Crystal  Case  Functional  Cu 4s AO contribution to the excess-electron MO (rearranged anion) [%]  C 2p AO contribution to the excess-electron MO (rearranged anion) [%]  Cu 3d AO contribution to the excess-electron MO (rearranged anion) [%]  Attached-electron orbital fraction outside the space of occupied free-atom shells at the rearranged anion geometry [%]  Root-mean-square radius of the orbital occupied by the excess electron in the rearranged anion [Å]
gaseous Cu(allyl)  name: (allyl)copper  ωB97M-V//ωB97X-D3(BJ)  60  16  4  16  2.7